Simulation summary

compound & symmetry & case & method & remark & surface energy [J/m2] & observed \\
\hline
beta-tin & - & (001) slab, 8.7 Å film & GGA-PBEsol & - & 0.7 & Sn (I41/amd): mean surface energy = 0.685 J/m² (solid-vapour, at the melting point) \\
β-cobalt & - & (111) slab, 6.0 Å film & GGA-PBEsol & - & 2.5 & Co (Fm-3m): mean surface energy = 2.282 J/m² (high temperature, near melting point) \\
orthorhombic zinc silicon nitride & Pna2₁ & (010) slab, 15.6 Å film & GGA-PBEsol & - & 2.2 & - \\
GeNiPtSi & Pmn2₁ & (100) slab, 5.4 Å film & PET-OMat-S (machine-learned potential) & - & 1.3 & - \\
MgScAlO4 & R3m & (11-20) surface, 6.5 Å film & revPBE & doubtful: it includes the strain energy of another functional's geometry & 1.1 & - \\
mitrofanovite Pt₃Te₄ & R3̄m & (101̄1) slab, 3.4 Å film & GGA-PBE & - & 0.4 & - \\
CoFe₂Ni & Cm & (010) slab, 6.3 Å film & r2SCAN+rVV10 & doubtful: it includes the strain energy of another functional's geometry & 2.8 & - \\
GeO₄Si & Cmmm & (100) slab, 9.2 Å film & WC & doubtful: it includes the strain energy of another functional's geometry & 1.4 & - \\
InGa2Sb2Bi & P3m1 & (11-20) surface, 6.7 Å film & GGA-PBEsol & - & 0.5 & - \\
InAlPAs & R3m & (11-20) surface, 16.3 Å film & r2SCAN+rVV10 & doubtful: it includes the strain energy of another functional's geometry & 0.8 & - \\
Al & Fm-3m & (001) surface, 16.1 Å film & GGA-PBE & - & 0.9 & Al (fcc, Fm-3m): mean surface energy = 1.169 J/m² (polycrystal, ultrasonic measurement) \\
FeNi & R3̄m & (112̄0) slab, 8.7 Å film & GGA-PBEsol & - & 2.6 & - \\
purple plague (Al₂Au) & - & (111) slab, 13.9 Å film & MACE-MPA-0 (machine-learned potential) & - & 0.9 & - \\
B2 RuTi & Pm3̄m & (110) slab, 13.1 Å film & PET-OMat-S (machine-learned potential) & - & 2.5 & - \\
Ge₂TiZr & R3̄m & (112̄0) slab, 7.6 Å film & PET-OMAD-S (machine-learned potential) & - & 1.9 & - \\
GeNa₂O₄Zn & C2/m & (010) slab, 6.1 Å film & SevenNet-l3i5 (machine-learned potential) & - & 0.6 & - \\